Simulation summary

Task: estimate the GGA-PBEsol result for the (100) BaMnRhP2 surface (No. 119) (7.8 Å thick film).
Answer: total magnetic moment per atom 0.4 μ_B/atom